Calculated properties

## cerium monotelluride (Fm-3m)
HSEsol results
net moment: 0.53 μB/atom

## Co4 Cu1 Fe3 Mn4 Ni4 (I4mm)
PET-OMat-S (machine-learned potential) results
energy of formation: -0.02 eV/atom

## titanium disilicide (C2/c), aluminum-for-silicon substitution (12-fold site), site fraction 1/20
PBEsol results
lattice constant a: 3.524 Å
lattice constant b: 13.31 Å
lattice constant c: 3.573 Å
mean distance from the doped site to its 12 nearest neighbours: 2.745 Å
change in volume per atom: 0.527 %

## Ir1 La1 P1 (I4$_{1}$md), (110) slab, 7.3 Å slab
PBE results
density of states within about 0.2 eV of the Fermi level: 0.497 states/eV per atom

## Al2 As1 Sb1 (P3m1), (11-20) slab, 4.2 Å slab
PBE0@PBE results
ionization energy: 6.20 eV

## CaC2-type gadolinium dicarbide, (110) slab, 5.2 Å slab
PET-OMat-S (machine-learned potential) results
remark: not the ground state
surface energy: 0.60 J/m2

## wurtzite aluminum phosphide (P6$_{3}$mc), (11-20) slab, 11.7 Å slab
PET-OMAD-S+D3(BJ) (machine-learned potential) results
surface energy: 1.22 J/m2

## CdZnSe2 (P3m1), (11-20) surface, 8.4 Å film
PBE+D3(BJ) results
ionization energy: 5.87 eV

## thorium tetrachloride (I4$_{1}$/amd), (110) slab, 14.9 Å slab
r2SCAN results
calculated band gap: 4.08 eV

## CoNiGeSi (P21), (001) surface, 9.2 Å film
PBE results
surface energy: 0.98 J/m2

## P4 Ta1 (C2/c), (001) slab, 8.3 Å slab
PBEsol results
mean distance to the nearest neighbour: 2.238 Å
distance between the film's outermost nuclei: 6.670 Å
shortest distance between two atoms: 2.187 Å

## Co1 Fe1 La2 Si2 (P-4m2), neutral iron-on-silicon antisite, 24-atom supercell, referenced to the pure elements
MACE-MPA-0 (machine-learned potential) results
defect formation energy: 2.46 eV

## Au1 Pt1 Sn8 (C222), (100) slab, 9.7 Å slab
PBEsol results
mean distance to the nearest neighbour: 2.724 Å
distance between the film's outermost nuclei: 8.819 Å
shortest distance between two atoms: 2.657 Å

## Cl3 P3 Sb4 (Pm)
PBE+D3(BJ) results
density of states within about 0.4 eV of the Fermi level: 0.157 states/eV per atom

## Mn1 Pt3, (111)-cut slab, thickness ~9 Å, Ta replacing the outermost Mn atoms
r2SCAN results
spin polarisation near the Fermi level: 16.41 %
largest spin moment on one atom: 4.120 μB

## Li1 N3 Si2 (Cmc2$_{1}$), (110) slab, 9.2 Å slab
PBE results
mean distance to the nearest neighbour: 1.748 Å
distance between the film's outermost nuclei: 7.844 Å
shortest distance between two atoms: 1.647 Å

## tetragonal tin monoxide, 2D form, 1-layer
PBE+D3 results
electron affinity: 2.33 eV
lab value: SnO (P4/nmm): electron affinity = 3.8 eV (printed film about 4 nm thick, UPS)

## Cd3 S1 Se1 Te1 (Cm), (010) slab, 6.6 Å slab
LDA results
electron affinity: 4.29 eV

## GeSi5N8 (I-4), neutral N vacancy (next to 1 Ge and 2 Si), 28-atom cell
r2SCAN results
net spin moment of the cell: 1 μB
largest spin moment on one atom: 0.177 μB

## Al1 As2 Ga2 P1 (I-4m2)
PET-OMat-S (machine-learned potential) results
shear modulus (Hill average): 41.19 GPa
Young's modulus (Hill average): 102.4 GPa
elastic constant C11: 129.2 GPa
elastic constant C12: 23.01 GPa
elastic constant C13: 47.09 GPa
elastic constant C33: 105.1 GPa

## Cd1 Sm1 (Pm-3m)
r2SCAN results
remark: doubtful: it includes the strain energy of another functional's geometry
energy of formation: -0.32 eV/atom

## Ga1 In1 Sb2 (P3m1), (11-20) slab, 4.5 Å slab
SCAN results
ionization energy: 5.19 eV

## half-Heusler MgCuBi, neutral magnesium-site vacancy, 24-atom supercell, referenced to the pure elements
PBEsol results
defect formation energy: 0.84 eV

## Br1 Mo1 P1 (P6$_{3}$mc), 2D form, 1-layer
r2SCAN+D3(BJ)-ATM results
remark: doubtful
electron affinity: 5.87 eV

## Mg1 Nb2 O9 Pb1 Sr2 (P-3m1)
MACE-MPA-0 (machine-learned potential) results
energy of formation: -2.74 eV/atom

## diiron boride (I4/mcm), neutral interstitial hydrogen, supercell size: 24 atoms
PBEsol results
density of states within about 0.4 eV of the Fermi level: 0.829 states/eV per atom
spin polarisation near the Fermi level: -7.57 %
net spin moment of the cell: 25.47 μB
largest spin moment on one atom: 1.710 μB

## germanium selenide, arsenic-for-selenium substitution in a sheet, biaxially strained in plane by -1%, doped at 1 in 16
PBE+D3(BJ) results
remark: doubtful: it includes the strain energy of another functional's geometry
substitution energy: 1.54 eV

## Al1 In1 P1 Sb1 (R3m), (11-20) slab, 4.2 Å slab
PET-OMAD-S (machine-learned potential) results
surface energy: 0.43 J/m2

## SrCa4S5 (R-3m), As substituting for S (site 2 of 3), 1 in 15
revPBE results
net spin moment of the cell: 1 μB
largest spin moment on one atom: 0.604 μB

## Cd3 S2 Se1 (Imm2), (010) slab, 6.3 Å slab
HSE06@PBE results
calculated band gap: 2.35 eV

## sodium plumbite (P2$_{1}$2$_{1}$2$_{1}$), (010) slab, 6.8 Å slab
MACE-MPA-0+D3(BJ) (machine-learned potential) results
surface energy: 1.07 J/m2

## Mo1 N3 W2 (P-6m2), neutral molybdenum-site vacancy, supercell size: 24 atoms
PBEsol results
density of states within about 0.4 eV of the Fermi level: 0.439 states/eV per atom